First-principles data

LiSi2 (I4/mcm)
functional: PET-OMat-S (machine-learned potential)
formation energy: 0.29 eV per atom